Calculated properties

When CClN in I4mm (at 1.5 GPa) is calculated with PBEsol+D3(BJ), the elastic constant C44 is -3.43 GPa. When Al4Co2NiRu in Pmm2 is calculated with DFT (r2SCAN), the aggregate compressional wave velocity VP is 7.319 km s⁻¹, the polycrystalline transverse sound velocity is 4.313 km s⁻¹ and the Debye temperature from elastic constants is 622.2 K. We ran GLLB-SC on Mg3Se2Te in Immm (-2% biaxial strain in the (010) plane) and found that its calculated E_gap is 2.26 eV. When Fe3Ga2Si4 in Cmcm is calculated with HISS, the cell volume per atom is 11.8 Å3/atom. We ran PET-MAD-S 1.6 (machine-learned potential) on AgCaLaSe3 in P21/m and found that its lowest zone-centre optic mode frequency (negative when imaginary) is 42.44 cm-1. When Au3In2Ni4 in C2/m is calculated with DFT (PBEsol) (remark: without LO-TO splitting), the maximum zone-center phonon frequency (no LO-TO splitting) is 214 cm-1. We ran HSEsol on ordered Zr0.75Ti0.25S2 in R-3m (at 1 GPa) and found that its calculated direct band gap is 1.039 eV. When Co5PtCu in I4mm is calculated with DFT (r2SCAN), the calculated E_gap is 0.00 eV. When diiron silicide in P4/mmm (no spin) is calculated with DFT (r2SCAN), the cell volume per atom is 10.2 Å3/atom. When AuPd4Tb in F-43m is calculated with DFT (PBEsol), the cell volume per atom is 16.9 Å3/atom. When Co8Pt in I4/mmm is calculated with MACE-MPA-0 (machine-learned potential), the bulk modulus B0 is 209 GPa. When VMoCu14 in Imm2 is calculated with DFT (r2SCAN), the D_calc is 8.935 g/cm3, the avg. NN distance rNN is 2.546 angstrom, the unit-cell edge length a is 5.135 angstrom, the unit-cell parameter b is 8.401 angstrom, the lattice constant c is 8.931 angstrom and the mean Cu-site bond distance (CN = 12) is 2.572 angstrom. We ran HISS on GaSb3SnZn in Imm2 and found that its cell volume per atom is 30.3 Å3/atom. When C4H12Si in Pnma (at 4 GPa) is calculated with PBEsol+D3(BJ), the calculated E_gap is 6.43 eV. We ran DFT (PBEsol) on Ce4CuIn2Pt3 in Amm2 and found that its Debye temperature from elastic constants is 222.8 K. We ran hybrid DFT (HSE06) on ordered Zn0.5Mg0.5Se in Cm (Cm order) and found that its calculated E_gap is 2.86 eV.